{"compound": "rhombohedral sodium yttrium sulfide", "space_group": "#166", "method": "r2SCAN+rVV10", "density [g/cm³]": 3.27, "energy above competing phases [meV/atom]": -150, "cohesive energy [eV/atom]": 5.06}
{"compound": "tetragonal PaCl4F", "space_group": "#87", "method": "DD-RSH-CAM with spin-orbit coupling", "calculated band gap [eV]": 6.33}
{"compound": "tetragonal Sc2HfN3", "space_group": "#139", "method": "r2SCAN, at 300 K with vibrations", "volume at 300 K with vibrations by r2SCAN [Å³ per atom]": 11.51}
{"compound": "cubic Mg3ZnS4", "space_group": "#215", "method": "DFT-r2SCAN", "lattice thermal conductivity in its best direction at 300 K by the Boltzmann equation in r2SCAN [W/(m K)]": 17.75}
{"compound": "CuIn3Sb2Te2", "space_group": "P-4m2", "system": "temperature: 300, mass of: Cu, mass: 107.9", "method": "Boltzmann equation in PET-MAD, on a structure that the potential relaxed and DFT didn't, with Cu's mass set to 107.9", "mean lattice thermal conductivity at 300 K by the Boltzmann equation in a learned potential, with one element's mass changed [W/(m K)]": 6.77, "lattice thermal conductivity in its best direction at 300 K by the Boltzmann equation in a learned potential, with one element's mass changed [W/(m K)]": 7.04, "lattice thermal conductivity in its worst direction at 300 K by the Boltzmann equation in a learned potential, with one element's mass changed [W/(m K)]": 6.22, "ratio of the best direction's lattice thermal conductivity to the worst's at 300 K by the Boltzmann equation in a learned potential, with one element's mass changed": 1.13, "mean lattice thermal conductivity with one isotope of each element at 300 K by the Boltzmann equation in a learned potential, with one element's mass changed [W/(m K)]": 6.82, "mean width of the phonons, as a share of their frequency, at 300 K by the Boltzmann equation in a learned potential, with one element's mass changed [%]": 1.50}
{"compound": "triclinic V13Re2 (-211)", "space_group": "#2", "method": "DFT-r2SCAN", "work function [eV]": 4.76}
{"compound": "tetragonal LaMn4Al8 (111)", "space_group": "#139", "method": "DFT-r2SCAN", "surface energy [J/m2]": 1.43}
{"compound": "MgAuGa", "space_group": "P-62m", "system": "(11-21) surface", "method": "DFT-r2SCAN", "surface energy [J/m2]": 0.85}
{"compound": "monoclinic KLiZnO2", "space_group": "#12", "method": "DFT-r2SCAN", "lattice thermal conductivity along a at 300 K by the Boltzmann equation in r2SCAN [W/(m K)]": 3.29, "lattice thermal conductivity along b at 300 K by the Boltzmann equation in r2SCAN [W/(m K)]": 6.26, "lattice thermal conductivity along c at 300 K by the Boltzmann equation in r2SCAN [W/(m K)]": 2.87, "free path beyond which half of the heat is carried at 300 K by the Boltzmann equation in r2SCAN [nm]": 14.8, "mean lattice thermal conductivity with one isotope of each element at 300 K by the Boltzmann equation in r2SCAN [W/(m K)]": 4.04, "share of the heat-carrying phonons' scattering that is by four-phonon collisions at 300 K by the Boltzmann equation in r2SCAN [%]": 13.0}
{"compound": "orthorhombic NbVCr (121)", "space_group": "#74", "method": "DFT-r2SCAN", "surface energy [J/m2]": 2.84}
{"compound": "Bi6TiO8(PO4)2", "space_group": "C2", "system": "wavelength: 589", "method": "DFT-HSE06", "refractive index at 589 nm on HSE06's bands": 2.16, "birefringence at 589 nm on HSE06's bands": 0.063}
{"compound": "rhombohedral CaCu4As2", "space_group": "#166", "method": "r2SCAN+rVV10", "bulk modulus [GPa]": 94}
{"compound": "PbTeO3", "space_group": "P41", "method": "r2SCANh, of the electrons alone, at long wavelengths", "birefringence": 0.042, "refractive index": 2.158, "experimental value": "PbTeO3 (plumbotellurite, α, orthorhombic): refractive index 2.23 (at 589 nm)"}
{"compound": "monoclinic K3TbCl6 (011)", "space_group": "#14", "method": "DFT-r2SCAN", "surface energy [J/m2]": 0.22}
{"compound": "orthorhombic NaV3O7", "space_group": "#59", "method": "DFT-HSE06", "volume [Å³/atom]": 13.2}
{"compound": "tetragonal Sc5SbTe4", "space_group": "#87", "method": "r2SCAN+rVV10", "shear modulus [GPa]": 35, "Young's modulus [GPa]": 90}